Q: What does RPBE on r2SCAN geometries give for the recoil ejection of HfF2 from the surface of originally bare monoclinic HfO₂(1̄11) on which O has been replaced by 2 F at 0.8 per nm² (kick along the outward normal to the group HfF2 as a whole with ligands that it shared with its neighbours, which has 5 Hf-O and 3 F-Hf bonds to the surface and whose Hf lies 1.23 Å below the highest atom, 1.31 nm² cell at 0 K) (remark: not checked against measurements)?
A: The frozen-fragment dissociation energy for loss of neutral HfF₂ is 18.30 eV.

Q: What does r2SCAN+rVV10 on r2SCAN geometries give for the recoil ejection of F from the surface of (110) face of silicon with F at a coverage of 0.8 nm⁻² substituting for H in an original termination of one H per outermost atom (kick along the outward normal to the F atom, which has 1 F-Si bond to the surface and is outermost, 1.25 nm² cell at 0 K) (remark: the same calculation in r2SCAN missed its lab check on differences between elements' cohesive energies)?
A: The unrelaxed removal energy of neutral F (all atoms fixed) is 5.85 eV.